Calculated properties

* α-cristobalite SiO2(101) with 4.9 single silanols per nm², N atom (in C6H17HfN2O; bonded to 2 C and Hf; one of 2 alike) of the adsorbed product of the step O-Hf(NEtMe)3* + H2O → O-Hf(NEtMe)2(OH)* + HNEtMe (earlier: Hf(NEtMe)4 binds at O-H and loses NEtMe as HNEtMe), coverage 0.61 per nm²: PBEsol ΔSCF on r2SCAN+rVV10 geometries (remark: not checked against measurements; the product may have lower forms) N 1s core-electron binding energy (CEBE) relative to that of N with 2 C and one Hf as bonded neighbors in the free TEMAH molecule -0.05 eV